Compound; Space group; Functional; Remark; Energy difference ΔE with respect to the I-4 ordered configuration [meV atom⁻¹]
triclinic CdIn2Te4; P1; PET-MAD-S 1.6 (machine-learned potential); -; 10.97
orthorhombic In2GaAlN4; Fmm2; PBEsol; doubtful: it relaxed to a cell whose proportions differ from the given one's by over 8%; 32.38
orthorhombic ZnIn2Se4; Fmm2; SevenNet-0+D3(BJ) (machine-learned potential); -; -2.049
Ag2GaAlS4; Fmm2; PBEsol; -; 31.86